{"formula": "chalcopyrite-type CuPN₂", "case": "(1 1 0) face, t_film = 7.7 Å", "xc": "r²SCAN", "mean distance to the closest neighbouring atom [angstrom]": 1.707, "slab thickness between the outermost nuclei [angstrom]": 7.384, "shortest interatomic distance [angstrom]": 1.548}
{"formula": "Al₄CuPt", "sg": "Cmme", "case": "(1 1 0) face, t_film = 6.6 Å", "xc": "GGA-PBEsol", "mean distance to the closest neighbouring atom [angstrom]": 2.469, "slab thickness between the outermost nuclei [angstrom]": 5.232, "shortest interatomic distance [angstrom]": 2.394}
{"formula": "TaWO4", "sg": "Cmmm", "case": "(100) surface, 10.5 Å film", "xc": "GGA-PBEsol", "mean distance to the closest neighbouring atom [angstrom]": 1.969, "slab thickness between the outermost nuclei [angstrom]": 9.807, "shortest interatomic distance [angstrom]": 1.873}
{"formula": "TiZr₃Se₈", "sg": "Pmm2", "case": "atomically thin sheet, N = 2 layers", "xc": "PBE+D3(BJ)", "mean distance to the closest neighbouring atom [angstrom]": 2.559, "vertical height h between the lowest and highest atoms [angstrom]": 13.76, "mean layer spacing [angstrom]": 7.725}
{"formula": "AlAg", "sg": "I4₁/amd", "case": "(0 0 1) face, t_film = 8.4 Å", "xc": "GGA-PBE", "mean distance to the closest neighbouring atom [angstrom]": 2.858, "slab thickness between the outermost nuclei [angstrom]": 6.288, "shortest interatomic distance [angstrom]": 2.857}
{"formula": "L1₁-ordered CuPt", "case": "(101̄0) face, t_film = 4.7 Å", "xc": "GGA-PBE", "mean distance to the closest neighbouring atom [angstrom]": 2.553, "slab thickness between the outermost nuclei [angstrom]": 3.729, "shortest interatomic distance [angstrom]": 2.500}
{"formula": "NbTaN₂", "sg": "Imm2", "case": "(0 1 0) face, t_film = 4.3 Å", "xc": "DFT-LDA", "mean distance to the closest neighbouring atom [angstrom]": 2.051, "slab thickness between the outermost nuclei [angstrom]": 2.854, "shortest interatomic distance [angstrom]": 2.008}
{"formula": "TiMoN2", "sg": "P-3m1", "case": "(10-10) surface, 4.9 Å film", "xc": "GGA-PBEsol", "mean distance to the closest neighbouring atom [angstrom]": 2.033, "slab thickness between the outermost nuclei [angstrom]": 3.650, "shortest interatomic distance [angstrom]": 1.956}
{"formula": "HfSrTe₆", "sg": "Amm2", "case": "atomically thin sheet, 1 layer thick", "xc": "PBE+D3(BJ)", "mean distance to the closest neighbouring atom [angstrom]": 3.064, "vertical height h between the lowest and highest atoms [angstrom]": 9.140, "lattice parameter a [angstrom]": 4.309}
{"formula": "SnTiSe₄", "sg": "Imma", "case": "(1 1 0) face, t_film = 7.8 Å", "xc": "GGA-PBEsol", "mean distance to the closest neighbouring atom [angstrom]": 2.514, "slab thickness between the outermost nuclei [angstrom]": 6.021, "shortest interatomic distance [angstrom]": 2.416}
{"formula": "ZnMgO₂", "sg": "P4/mmm", "case": "(1 1 0) face, t_film = 6.4 Å", "xc": "GGA-PBE", "mean distance to the closest neighbouring atom [angstrom]": 2.131, "slab thickness between the outermost nuclei [angstrom]": 4.410, "shortest interatomic distance [angstrom]": 2.099}
{"formula": "ferroelectric TaLiO₃", "sg": "R3c", "case": "(112̄0) face, t_film = 7.7 Å", "xc": "GGA-PBEsol", "mean distance to the closest neighbouring atom [angstrom]": 1.904, "slab thickness between the outermost nuclei [angstrom]": 7.612, "shortest interatomic distance [angstrom]": 1.794}
{"formula": "trigonal NbLiO₃", "case": "(112̄0) face, t_film = 7.7 Å", "xc": "GGA-PBEsol", "mean distance to the closest neighbouring atom [angstrom]": 1.883, "slab thickness between the outermost nuclei [angstrom]": 7.951, "shortest interatomic distance [angstrom]": 1.759}
{"formula": "GeSe2", "sg": "Fdd2", "case": "(100) surface, 6.9 Å film", "xc": "GGA-PBE", "mean distance to the closest neighbouring atom [angstrom]": 2.353, "slab thickness between the outermost nuclei [angstrom]": 6.163, "shortest interatomic distance [angstrom]": 2.288}
{"formula": "AlCo₂Si₂", "sg": "P3̄m1", "case": "(0001) face, t_film = 4.6 Å", "xc": "GGA-PBE", "mean distance to the closest neighbouring atom [angstrom]": 2.344, "slab thickness between the outermost nuclei [angstrom]": 3.031, "shortest interatomic distance [angstrom]": 2.328}
{"formula": "B2 RuTi", "case": "(1 1 0) face, t_film = 6.5 Å", "xc": "GGA-PBE", "mean distance to the closest neighbouring atom [angstrom]": 2.621, "slab thickness between the outermost nuclei [angstrom]": 4.341, "shortest interatomic distance [angstrom]": 2.581}
{"formula": "Cu₂SeBr", "sg": "R3m", "case": "(112̄0) face, t_film = 3.9 Å", "xc": "GGA-PBEsol", "mean distance to the closest neighbouring atom [angstrom]": 2.286, "slab thickness between the outermost nuclei [angstrom]": 2.306, "shortest interatomic distance [angstrom]": 2.259}
{"formula": "PtIrSi₂", "sg": "Pmc2₁", "case": "(0 1 0) face, t_film = 12.0 Å", "xc": "GGA-PBEsol", "mean distance to the closest neighbouring atom [angstrom]": 2.381, "slab thickness between the outermost nuclei [angstrom]": 10.79, "shortest interatomic distance [angstrom]": 2.335}
{"formula": "marcasite FeTe₂", "case": "(1 1 0) face, t_film = 11.9 Å", "xc": "GGA-PBEsol", "remark": "doubtful", "mean distance to the closest neighbouring atom [angstrom]": 2.495, "slab thickness between the outermost nuclei [angstrom]": 11.04, "shortest interatomic distance [angstrom]": 2.410}
{"formula": "CdAg₂", "sg": "Immm", "case": "(1 1 0) face, t_film = 9.8 Å", "xc": "GGA-PBE", "mean distance to the closest neighbouring atom [angstrom]": 2.954, "slab thickness between the outermost nuclei [angstrom]": 7.730, "shortest interatomic distance [angstrom]": 2.952}
{"formula": "MoSSe", "sg": "P63mc", "case": "sheet, 5 layers", "xc": "PBE+D3(BJ)", "mean distance to the closest neighbouring atom [angstrom]": 2.445, "vertical height h between the lowest and highest atoms [angstrom]": 28.10, "mean layer spacing [angstrom]": 6.214}
{"formula": "K2TiF6", "sg": "P-3m1", "case": "(10-10) surface, 10.1 Å film", "xc": "GGA-PBE", "mean distance to the closest neighbouring atom [angstrom]": 2.080, "slab thickness between the outermost nuclei [angstrom]": 8.259, "shortest interatomic distance [angstrom]": 1.868}
{"formula": "AlGaIrRu", "sg": "P4mm", "case": "(1 1 0) face, t_film = 4.2 Å", "xc": "GGA-PBEsol", "mean distance to the closest neighbouring atom [angstrom]": 2.543, "slab thickness between the outermost nuclei [angstrom]": 2.688, "shortest interatomic distance [angstrom]": 2.530}
{"formula": "PbGeS3", "sg": "P21/c", "case": "sheet, 1 layer", "xc": "rev-vdW-DF2", "mean distance to the closest neighbouring atom [angstrom]": 2.335, "vertical height h between the lowest and highest atoms [angstrom]": 7.314, "lattice parameter a [angstrom]": 6.876, "unit cell dimension b [angstrom]": 10.35}